First-principles data

a-SiO$_{2}$ surface at a coverage of 4.1 OH/nm², band of the N-C stretch of CH3 bonded to N (mixed with the C-C stretch of CH3 bonded to C; the lower in wavenumber of 2 such; one mode per cell) at the reacting site before the step (O)2Hf(NEtMe)2* + H2O → (O)2Hf(NEtMe)(OH)* + HNEtMe (earlier: Hf(NEtMe)4 binds at O-H and loses NEtMe as HNEtMe, then the grafted group loses NEtMe as HNEtMe to another O-H), in-plane cell area of 1.5 nm² by PBEsol (remark: such values missed their lab check in r2SCAN+rVV10; one small patch, and a learned potential made the glass) → harmonic normal-mode frequency 992 cm⁻¹